DFT results

## amorphous HfO$_{2}$ film surface with an areal OH density of 6.7/nm², reaction O-H* + HfCp(NMe2)3 → O-Hf(C5H5)(NMe2)2* + HNMe2 (HfCp(NMe2)3 = (cyclopentadienyl)tris(dimethylamido)hafnium) at a full inhibitor layer of pivalic acid (bound by tBuCOOH + OH* → C5H9O2* + H2O; 3.3 per nm²), less one molecule per cell,, slab cell with a surface area of 1.19 nm²
HSE06-D3(BJ)//r2SCAN+rVV10 results
remark: not checked against measurements; one patch of a glass that a learned potential made
transition-state energy relative to the separated reactants: 1.17 eV
ΔE‡ (from the adsorbed state): 2.33 eV
increase in TS energy caused by the inhibitor, relative to the uninhibited surface, each at its best site: 2.92 eV
E(adsorbed products) − E(separated reactants): -0.07 eV
reaction energy between isolated reactants and isolated products: -0.49 eV

## OSG network (SiCOH) of composition Si$_{32}$C$_{16}$O$_{48}$H$_{32}$ whose bridging units are 25% CH$_{2}$, reaction Si-O + NH3 → Si-NH2 + H-O of one molecule with one Si-O bond, averaged over 3 representative bonds
r2SCAN on r2SCAN+rVV10 geometries results
remark: barely checked against measurements; the glass is a bond-switching model; probably about 0.2 eV too low, to judge by coupled cluster on molecules
E(TS) − E(free molecule) − E(empty glass): 2.23 eV
activation energy relative to the molecule's lowest-energy state next to the bond: 2.21 eV

## amorphous SiO$_{2}$ film surface with an areal OH density of 4.1/nm², reaction O-[C3H9Si]* + WF6 → O-WF5* + [C3H9Si]F at a full inhibitor layer of (dimethylamino)trimethylsilane (bound by SiMe3(NMe2) + H* → SiC3H9* + C2H7N; 2.8 per nm²), less one molecule per cell,, slab cell with a surface area of 1.45 nm²
r2SCAN+rVV10 results
remark: not checked against measurements; one patch of a glass that a learned potential made; the slab has a lower form
transition-state energy relative to the separated reactants: 1.32 eV
ΔE‡ (from the adsorbed state): 1.72 eV
E(adsorbed products) − E(separated reactants): -0.71 eV
reaction energy between isolated reactants and isolated products: -0.16 eV

## dimerized Si(100)-(2×1) surface saturated with one H atom per dimer atom, reaction MoOF4 → MoOF3* + F* (opening one of the surface's Si-Si bonds), slab cell with a surface area of 1.18 nm²
r2SCAN+rVV10 results
remark: this method missed its lab check on barriers; a lower path may exist; a spin crossing wasn't calculated; a structure isn't fully relaxed
transition-state energy relative to the separated reactants: 0.68 eV

## clean Mo(110), reaction SiH2(NEt2)2 → SiH(NEt2)2* + H* (SiH2(NEt2)2 = bis(diethylamino)silane) at a full inhibitor layer of butanethiol (bound by BuSH → C4H9S* + ½ H2; 5.9 per nm²), less one molecule per cell,, slab cell with a surface area of 1.54 nm²
r2SCAN+rVV10 results
remark: not checked against measurements; from a constrained structure, not a true saddle
transition-state energy relative to the separated reactants: 4.62 eV
ΔE‡ (from the adsorbed state): 5.09 eV

## amorphous Al2O3 with 7.2 OH per nm², reaction Mo(CO)6 → Mo(CO)5* + CO at a full inhibitor layer of butyltrihydroxysilane (bound by Si(nBu)(OH)3 + OH* → SiC4H11O3* + H2O; 3.6 per nm²), less one molecule per cell,, 1.11 nm² cell
HSE06-D3(BJ)//r2SCAN+rVV10 results
remark: not checked against measurements; one patch of a glass that a learned potential made; the slab has a lower form
transition-state energy relative to the separated reactants: 1.80 eV
ΔE‡ (from the adsorbed state): 2.57 eV
E(adsorbed products) − E(separated reactants): 1.75 eV
reaction energy between isolated reactants and isolated products: 1.11 eV

## amorphous Si$_{36}$N$_{22}$C$_{28}$H$_{54}$ (SiCN:H, [H] = 39 at.%), reaction Si-CH3 + CH3OH → Si-OCH3 + CH4 of one molecule with one Si-CH3 bond, attack on Si bonded to 3 N and 1 C, cleaving one typical 1.86 Å bond to C that carries 3 H and 1 Si, at 109°, 112° and 113° to that bond
r2SCAN on r2SCAN+rVV10 geometries results
remark: barely checked against measurements; the glass is a bond-switching model; probably about 0.2 eV too low, to judge by coupled cluster on molecules
E(TS) − E(free molecule) − E(empty glass): 2.09 eV
activation energy relative to the molecule's lowest-energy state next to the bond: 2.39 eV

## NH$_{2}$/NH-terminated amorphous Si$_{3}$N$_{4}$ (4.3 NH$_{2}$/nm², 4.3 NH/nm²), reaction [C5HF6O2]* + Mo(CO)6 → [C5HF6O2]Mo(CO)5* + CO at a full inhibitor layer of hexafluoroacetylacetone (enol) (bound by Hhfac + NH2* → C5HO2F6* + NH3; 1.7 per nm²), less one molecule per cell,, slab cell with a surface area of 1.16 nm²
ωB97M-V//r2SCAN+rVV10 results
remark: not checked against measurements; its edge-sharing tetrahedra may be unusually reactive; one patch of a glass that a learned potential made; the slab has a lower form
transition-state energy relative to the separated reactants: 0.68 eV
ΔE‡ (from the adsorbed state): 1.47 eV
E(adsorbed products) − E(separated reactants): 0.20 eV
reaction energy between isolated reactants and isolated products: 0.42 eV

## borosilicate glass with four B to 15 Si (modelled as Si30B8O72), reaction Si-O + HF → Si-F + H-O of one molecule with one Si-O bond, at one 1.63 Å bond picked for a low product, with the attacked Si bonded to 4 O, and the leaving O to 1 B and 1 Si at an angle of 137° to the bond
r2SCAN+rVV10 results
remark: barely checked against measurements; the glass is a bond-switching model; probably about 0.2 eV too low, to judge by coupled cluster on molecules
E(TS) − E(free molecule) − E(empty glass): 0.55 eV
activation energy relative to the molecule's lowest-energy state next to the bond: 0.86 eV

## bare Ru(0001), reaction Ru(EtCp)2 → C14H17Ru* + H* (by C-H scission; Ru(EtCp)2 = bis(ethylcyclopentadienyl)ruthenium) at a full inhibitor layer of CF3COOH (bound by CF3COOH → C2O2F3* + ½ H2; 6.3 per nm²), 1.57 nm² cell
rev-vdW-DF2//r2SCAN+rVV10 results
remark: not checked against measurements; from a constrained structure, not a true saddle; the inhibitors move aside, over an unknown barrier
transition-state energy relative to the separated reactants: 4.13 eV
ΔE‡ (from the adsorbed state): 4.86 eV
increase in TS energy caused by the inhibitor, relative to the uninhibited surface, each at its best site: 5.96 eV

## clean W(110), reaction [C5H7O2]* + Mo(cht)(CO)3 → [C5H7O2]Mo(cht)(CO)2* + CO (Mo(cht)(CO)3 = tricarbonyl(cycloheptatriene)molybdenum) at a full inhibitor layer of acetylacetone (enol) (bound by Hacac → C5H7O2* + ½ H2; 2.7 per nm²), slab cell with a surface area of 1.48 nm²
r2SCAN+rVV10 results
remark: not checked against measurements; a spectator ligand has slipped on or left its metal; from a constrained structure, not a true saddle
transition-state energy relative to the separated reactants: 1.84 eV
ΔE‡ (from the adsorbed state): 2.50 eV

## amorphous phase of Si$_{2}$N$_{2}$O, reaction Si-N + H2O → Si-OH + H-N of one molecule with one Si-N bond, one site chosen for a low-lying product: 1.87 Å bond, attacked Si with 1 O and 3 N neighbors, leaving N with 3 Si neighbors, angles to the bond 89° and 153°
r2SCAN+rVV10 results
remark: barely checked against measurements; a learned potential made the glass; probably about 0.2 eV too low, to judge by coupled cluster on molecules; the highest of 2 saddles; a higher saddle may lie on the way
E(TS) − E(free molecule) − E(empty glass): 0.63 eV
activation energy relative to the molecule's lowest-energy state next to the bond: 1.14 eV

## clean C54-TiSi$_{2}$(001), reaction HfCl4 → HfCl4* (between the inhibitors) at a full inhibitor layer of (dimethylamino)trimethylsilane (bound by SiMe3(NMe2) → SiC3H9* + C2H6N*; 1.3 per nm²), slab cell with a surface area of 1.57 nm²
r2SCAN+rVV10 results
remark: not checked against measurements; the inhibitors move aside, over an unknown barrier; the slab has a lower form; the top may be a constrained point on the way into the layer
transition-state energy relative to the separated reactants: -0.64 eV
ΔE‡ (from the adsorbed state): 0.02 eV

## clean Cu(111), reaction [C4H9S]* + Hf(NEtMe)4 → NEtMe* + [C4H9S]Hf(NEtMe)3* (Hf(NEtMe)4 = tetrakis(ethylmethylamido)hafnium) at a full inhibitor layer of butanethiol (bound by BuSH → C4H9S* + ½ H2; 6.1 per nm²), slab cell with a surface area of 1.48 nm²
r2SCAN+rVV10 results
remark: not checked against measurements; a higher saddle may lie on the way; a surface atom is drawn up, over an unknown barrier; an inhibitor lifts off the surface, over an unknown barrier; from a constrained structure, not a true saddle
transition-state energy relative to the separated reactants: 2.18 eV
ΔE‡ (from the adsorbed state): 2.75 eV

## amorphous phase of Al$_{2}$SiO$_{5}$, reaction Si-O + HF → Si-F + H-O of one molecule with one Si-O bond, single site picked for low TS energy, d(Si–O) = 1.58 Å, attacked Si coordination 4 O, leaving O coordination 1 Si + 1 Al, ∠Si–O–Al = 142°
r2SCAN+rVV10 results
remark: barely checked against measurements; a learned potential made the glass; other bonds change too; probably about 0.2 eV too low, to judge by coupled cluster on molecules; the search is unsure in glasses with a metal; the highest of 4 saddles; the H passes by way of another atom; the attacked bond doesn't fully break
E(TS) − E(free molecule) − E(empty glass): -0.17 eV
activation energy relative to the molecule's lowest-energy state next to the bond: 0.60 eV

## methyl-terminated OSG (SiCOH) with Me/Si ≈ 0.33 (Si$_{30}$C$_{10}$O$_{55}$H$_{30}$ cell), reaction Si-O + H2O → Si-OH + H-O of one molecule with one Si-O bond, at a typical Si–O–Si linkage of 132°, breaking bond 1.62 Å, target Si bonded to 4 O, leaving O to 2 Si
r2SCAN+rVV10 results
remark: barely checked against measurements; the glass is a bond-switching model; probably about 0.2 eV too low, to judge by coupled cluster on molecules
E(TS) − E(free molecule) − E(empty glass): 1.44 eV
activation energy relative to the molecule's lowest-energy state next to the bond: 1.92 eV

## borophosphosilicate glass with three B and two P to 14 Si (modelled as Si28B6P4O75), reaction Si-O + H2 → Si-H + H-O of one molecule with one Si-O bond, lowest found in a search over such bonds
rev-vdW-DF2 on r2SCAN+rVV10 geometries results
remark: barely checked against measurements; the glass is a bond-switching model; probably about 0.2 eV too low, to judge by coupled cluster on molecules; a higher saddle may lie on the way
E(TS) − E(free molecule) − E(empty glass): 1.60 eV

## Si$_{36}$F$_{8}$O$_{68}$ model of FSG (SiOF) containing 7 atom % F, reaction Si-F + HF → Si-F + HF of one molecule with one Si-F bond, averaged over 3 representative bonds
r2SCAN+rVV10 results
remark: barely checked against measurements; the glass is a bond-switching model; probably about 0.2 eV too low, to judge by coupled cluster on molecules
E(TS) − E(free molecule) − E(empty glass): 1.11 eV
activation energy relative to the molecule's lowest-energy state next to the bond: 1.57 eV

## bare TiN(100) slab, reaction Ru(EtCp)(dmpd) → Ru(dmpd)* + EtCp* (Ru(EtCp)(dmpd) = (2,4-dimethylpentadienyl)(ethylcyclopentadienyl)ruthenium) at a full inhibitor layer of 3-hexyne (bound by hexyne → C6H9* + ½ H2; 2.8 per nm²), slab cell with a surface area of 1.78 nm²
r2SCAN+rVV10 results
remark: not checked against measurements; a surface atom is drawn up, over an unknown barrier; from a constrained structure, not a true saddle
transition-state energy relative to the separated reactants: 4.23 eV
ΔE‡ (from the adsorbed state): 5.08 eV
increase in TS energy caused by the inhibitor, relative to the uninhibited surface, each at its best site: 3.96 eV

## amorphous Ta$_{2}$O$_{5}$ film surface with an areal OH density of 4.7/nm², reaction MoCl5 → MoCl4* + Cl* at a full inhibitor layer of butanethiol (bound by BuSH + OH* → C4H9S* + H2O; 3.1 per nm²), slab cell with a surface area of 1.27 nm²
HSE06-D3(BJ)//r2SCAN+rVV10 results
remark: not checked against measurements; an unconfirmed saddle; one patch of a glass that a learned potential made; other bonds change too; the slab has a lower form
transition-state energy relative to the separated reactants: -0.97 eV